Calculated properties

Sr2V2O7 (P-1), neutral O vacancy (site 1 of 7), 44-atom cell; r²SCAN; net spin magnetisation per cell: 2 Bohr magnetons; largest atomic spin magnetic moment: 0.677 Bohr magnetons
Al2Ga4BP7 (R3m, No. 160), point defect V_{Ga}^{0} (site 3 of 4), 56-atom simulation cell; r²SCAN+D4 (remark: doubtful: the moment doesn't fit the electron count, so bands are partly filled on this k-mesh); net spin magnetisation per cell: 1.174 Bohr magnetons; largest atomic spin magnetic moment: 0.360 Bohr magnetons
CdRb2Cl2Br2 (I4/mmm, No. 139), point defect V_{Rb}^{0}, 35-atom simulation cell; r²SCAN; net spin magnetisation per cell: 1 Bohr magnetons; largest atomic spin magnetic moment: 0.143 Bohr magnetons
V2CaO5 (Pmmn, No. 59), point defect In_{Ca}, substitution level 1/4; r²SCAN (remark: doubtful); net spin magnetisation per cell: 0.006 Bohr magnetons; largest atomic spin magnetic moment: 0.975 Bohr magnetons
elpasolite CrNaK2F6, point defect Sn_{Cr}, substitution level 1/4; BEEF-vdW; net spin magnetisation per cell: 10 Bohr magnetons; largest atomic spin magnetic moment: 2.801 Bohr magnetons
PuOF (P4/nmm, No. 129), point defect Cl_{O}, substitution level 1/8; GGA-PBEsol; net spin magnetisation per cell: 41 Bohr magnetons; largest atomic spin magnetic moment: 4.341 Bohr magnetons
ZrCs2O3 (Cmcm, No. 63), point defect Sc_{Zr}, substitution level 1/6; GGA-PBEsol; net spin magnetisation per cell: 1 Bohr magnetons; largest atomic spin magnetic moment: 0.262 Bohr magnetons
KCuSe (P63/mmc), P substituting for Se, 1 in 8; AM05 (remark: doubtful); net spin magnetisation per cell: 0.243 Bohr magnetons; largest atomic spin magnetic moment: 0.032 Bohr magnetons
V2NiO6 (Amm2, No. 38), point defect W_{V} (7-fold site), substitution level 1/8; r²SCAN (remark: doubtful: the moment doesn't fit the electron count, so bands are partly filled on this k-mesh); net spin magnetisation per cell: 8.896 Bohr magnetons; largest atomic spin magnetic moment: 1.668 Bohr magnetons
AgBC4N4 (P-43m), Al substituting for N, 1 in 16; r²SCAN; net spin magnetisation per cell: 2 Bohr magnetons; largest atomic spin magnetic moment: 0.786 Bohr magnetons
TeSO4 (Cc, No. 9), point defect Li_{i}^{0}, 24-atom simulation cell; DFT-LDA; net spin magnetisation per cell: 0.999 Bohr magnetons; largest atomic spin magnetic moment: 0.385 Bohr magnetons
Ni7Si (Fm-3m, No. 225), point defect C_{i}^{0}, 32-atom simulation cell; DFT-LDA (remark: doubtful); net spin magnetisation per cell: 5.551 Bohr magnetons
Nb4Ba5O15 (P-3m1, No. 164), point defect Ca_{Nb} (3-fold site), substitution level 1/4; WC; net spin magnetisation per cell: 3 Bohr magnetons; largest atomic spin magnetic moment: 0.825 Bohr magnetons
HgO (C2/c, No. 15), point defect Ag_{Hg}, substitution level 1/18; r²SCAN+D3(BJ); net spin magnetisation per cell: 1 Bohr magnetons; largest atomic spin magnetic moment: 0.399 Bohr magnetons
HgMnC4N4Se4 (P1, No. 1), point defect P_{Se}, substitution level 1/8; r²SCAN (remark: doubtful: the run may have ended in a false, metastable or unconverged electronic or spin state); net spin magnetisation per cell: 11 Bohr magnetons
La3Mn2Sb3O14 (R-3m), Bi substituting for Sb, 1 in 6; r²SCAN+rVV10; net spin magnetisation per cell: 18 Bohr magnetons; largest atomic spin magnetic moment: 4.369 Bohr magnetons
TiHf2SiO8 (I-4m2, No. 119), point defect Sc_{Ti}, substitution level 1/4; GGA-PBEsol (remark: doubtful: the moment doesn't fit the electron count, so bands are partly filled on this k-mesh); net spin magnetisation per cell: 0.707 Bohr magnetons; largest atomic spin magnetic moment: 0.035 Bohr magnetons
tetragonal InTe (I4/mcm, No. 140), point defect Sn_{In} (4-fold site), substitution level 1/16; HSE (remark: doubtful); net spin magnetisation per cell: 1 Bohr magnetons
MgAl2O4 (Cmcm), Pt substituting for Al, 1 in 12; TASK; net spin magnetisation per cell: 0.996 Bohr magnetons; largest atomic spin magnetic moment: 0.637 Bohr magnetons
VCa2O3 (C2/m, No. 12), point defect Zr_{V}, substitution level 1/8; r²SCAN+rVV10; net spin magnetisation per cell: 1 Bohr magnetons; largest atomic spin magnetic moment: 2.307 Bohr magnetons
wurtzite InAs, point defect Na_{In}, substitution level 1/18; HSE12 (remark: doubtful); net spin magnetisation per cell: 2 Bohr magnetons
Y4FeZn3 (P4/mmm), neutral Zn-on-Fe antisite, 32-atom cell; r²SCAN (remark: doubtful); net spin magnetisation per cell: 3.955 Bohr magnetons
ordered YTlS0.5Se1.5 (P3m1, No. 156), point defect V_{Y}^{0} (next to 6 Se), 32-atom simulation cell; MGGAC (remark: doubtful); net spin magnetisation per cell: 0.142 Bohr magnetons; largest atomic spin magnetic moment: 0.018 Bohr magnetons
ordered Ag2S0.5Se0.5 (P4mm, No. 99), point defect Pb_{Ag}, substitution level 1/16; BEEF-vdW (remark: doubtful: the moment doesn't fit the electron count, so bands are partly filled on this k-mesh); net spin magnetisation per cell: 0.777 Bohr magnetons; largest atomic spin magnetic moment: 0.138 Bohr magnetons
CsB3H8 (Cmcm), C substituting for B (5-fold site), 1 in 18; TASK; net spin magnetisation per cell: 1.006 Bohr magnetons; largest atomic spin magnetic moment: 0.273 Bohr magnetons
Zn3HgCd2S6 (P3m1, No. 156), point defect Ga_{Zn} (site 1 of 3), substitution level 1/12; GGA-PBEsol (remark: doubtful: the moment doesn't fit the electron count, so bands are partly filled on this k-mesh); net spin magnetisation per cell: 0.556 Bohr magnetons; largest atomic spin magnetic moment: 0.086 Bohr magnetons
K2H2FeOF5 (C2/c, No. 15), point defect V_{F}^{0} (site 3 of 3), 44-atom simulation cell; r²SCAN+rVV10; net spin magnetisation per cell: 19 Bohr magnetons; largest atomic spin magnetic moment: 4.068 Bohr magnetons
VSe (Cmcm, No. 63), point defect Nb_{V}, substitution level 1/16; DFT-LDA (remark: doubtful); net spin magnetisation per cell: 0.411 Bohr magnetons; largest atomic spin magnetic moment: 2.139 Bohr magnetons
2H-TaSe2 (P63/mmc, No. 194), point defect Ru_{Ta}, substitution level 1/8; HSEsol (remark: doubtful: the cells may be in different spin or electronic states, so their differences needn't come from the stated change); net spin magnetisation per cell: 3.006 Bohr magnetons; largest atomic spin magnetic moment: 0.322 Bohr magnetons
hexagonal YH3O3 (P63/m, No. 176), point defect Sr_{Y}, substitution level 1/4; DFT-LDA (remark: doubtful: the moment doesn't fit the electron count, so bands are partly filled on this k-mesh); net spin magnetisation per cell: 0.571 Bohr magnetons; largest atomic spin magnetic moment: 0.036 Bohr magnetons
K5CoSeO2 (P4/mmm), neutral Co vacancy, 36-atom cell; r²SCAN; net spin magnetisation per cell: 7 Bohr magnetons; largest atomic spin magnetic moment: 1.958 Bohr magnetons
AuNaO2 (Cmcm, No. 63), point defect Ni_{Au}, substitution level 1/8; r²SCAN; net spin magnetisation per cell: 1 Bohr magnetons; largest atomic spin magnetic moment: 0.678 Bohr magnetons